* rhombohedral Cr2Se3 (space group R-3), (10-10) surface, ending in Cr2Se3 over Cr2Se3: r2SCAN surface energy 0.87 J/m^2
* (010) BiMnVO5 surface (space group P-1, no. 2), O termination above V: r²SCAN+U surface energy 0.65 J/m^2
* ZnMo2O4 (space group Fd-3m), (111) surface, ending in half a plane of Mo over Zn: r²SCAN+U surface energy 1.64 J/m^2
* (01-12) ordered Mg0.25Zn0.75 surface (space group R-3m, no. 166), 3 Zn termination above Mg: r2SCAN surface energy 0.92 J/m^2